Simulation summary

Calculations on La₂AgCu (Fm3̄m) with HSE06 yield a ΔE_f of -0.2 eV/atom.